Computed values

| formula | space group | case | functional | remark | energy of formation [eV] |
|---|---|---|---|---|---|
| SrAuAs | P6<sub>3</sub>/mmc, No. 194 | neutral interstitial Cu, supercell size: 24 atoms, reference: pure elements | HSE06 | doubtful: it includes the strain energy of another functional's geometry | 2.09 |
| Ga<sub>4</sub>TeS<sub>3</sub> | P3m1, No. 156 | neutral Ga-site vacancy (site 1 of 4), supercell size: 32 atoms, reference: pure elements | MACE-MPA-0+D3(BJ) (machine-learned potential) | - | 2.81 |
| Au<sub>4</sub>InSb | P2/c, No. 13 | neutral In on the Sb site, supercell size: 24 atoms, reference: pure elements | HSE06 | doubtful: it includes the strain energy of another functional's geometry | -0.58 |
| WRuCu<sub>2</sub>Al<sub>6</sub> | Amm2, No. 38 | neutral Ru on the Al site (site 3 of 6), supercell size: 30 atoms, reference: pure elements | PET-MAD-S 1.6 (machine-learned potential) | - | -0.35 |
| Zr<sub>5</sub>Ag | P4/mmm, No. 123 | neutral interstitial H, Ag-rich case, periodic cell with 24 atoms | r2SCAN | - | -0.78 |
| Sc<sub>2</sub>Ir<sub>3</sub>Sn<sub>2</sub> | R3m, No. 160 | neutral Sc on the Sn site (7-fold site), supercell size: 28 atoms, reference: pure elements | PBEsol | - | -0.52 |
| alpha-BiSeO<sub>3</sub>Cl | - | neutral O-site vacancy (site 3 of 3), supercell size: 24 atoms, reference: pure elements | r2SCAN+D3(BJ)-ATM | - | 2.54 |
| vacancy-ordered double perovskite Cs<sub>2</sub>TeCl<sub>6</sub> | - | neutral Cl-site vacancy, supercell size: 36 atoms, reference: pure elements | r2SCAN | - | 2.01 |
| Sr2Pt4Zn3Ga | P-4m2 | neutral Pt-on-Zn antisite (5-fold site), 30-atom cell, from the pure elements | HSE06 | doubtful: it includes the strain energy of another functional's geometry | 0.61 |
| Cs<sub>2</sub>H<sub>2</sub>SSe | P1, No. 1 | neutral H-site vacancy (next to 1 S), supercell size: 36 atoms, reference: pure elements | HSE06 | - | 1.24 |
| Ga4BAs4Sb | R3m | neutral B vacancy, 40-atom cell, from the pure elements | r2SCAN+D3(BJ) | - | 0.22 |
| Sn<sub>2</sub>Ge<sub>3</sub>Te<sub>5</sub> | Cm, No. 8 | neutral interstitial Cu, supercell size: 40 atoms, reference: pure elements | PBEsol | - | 1.04 |